Crystal	Space group	System	Functional	Remark	Conduction band minimum below the vacuum level [eV]	experiment
rhombohedral GeSb$_2$SeTe$_3$	R3m, rhombohedral	2D slab, 1-layer	HSE03	doubtful	4.13	-
trigonal ordered ZnS$_{0.75}$Se$_{0.25}$	P3m1, trigonal	(11-20) surface, d$_{slab}$ = 5.7 Å	PBE+D3	-	3.31	-
Ga3AlAs4	P3m1	(11-20) surface, 4.0 Å film	PBEsol	-	3.79	-
ferroelectric lithium niobate	-	(11-20) surface, d$_{slab}$ = 10.4 Å	HSE06@PBE	-	2.80	LiNbO3 (R3c): electron affinity = 1.5 eV
ScBiSb$_2$Te$_6$	-	2D slab	HSE06	doubtful	3.81	-
monoclinic ordered Sn$_{0.5}$Ge$_{0.5}$Sb$_2$Te$_4$	C2/m, monoclinic	2D slab, 2-layer-thick film	rev-vdW-DF2	-	4.45	-
BiTeI	P63mc	sheet, 1 layer	r2SCAN+D3(BJ)	doubtful	3.94	-
monoclinic Li$_3$Ga$_2$AlO$_6$	C2/m, monoclinic	(010) surface, d$_{slab}$ = 13.0 Å	HSE06@PBE	-	2.63	-
rhombohedral ordered InP$_{0.2}$As$_{0.2}$Sb$_{0.6}$	R3m, rhombohedral	(11-20) surface, d$_{slab}$ = 4.5 Å	PBEsol	-	3.71	-
monoclinic ordered W$_{0.5}$Mo$_{0.5}$O$_2$	Cm, monoclinic	2D slab, 5-layer-thick film	PBE+D3(BJ)	-	5.36	-
rh-indium oxide	-	(0001) surface, d$_{slab}$ = 9.7 Å	HSE06	-	4.73	In2O3 (Ia-3): electron affinity = 4.5 eV
InP (indium phosphide)	-	(110) thin film, thickness: approx. 8 Å	PBE+D3	-	3.98	-
stishovite (silica)	-	(110) surface, d$_{slab}$ = 8.9 Å	r²SCAN	-	3.62	SiO2 (phase not stated): electron affinity = 0.9 eV
trigonal In$_3$PAsSb	P3m1, trigonal	(11-20) surface, d$_{slab}$ = 8.7 Å	PBE	-	3.71	-
rhombohedral Li$_4$PCl	R-3m, rhombohedral	(11-20) surface, d$_{slab}$ = 10.5 Å	PBE	-	2.76	-
perovskite magnesium metagermanate	-	(100) surface, d$_{slab}$ = 5.1 Å	PBEsol	-	4.04	-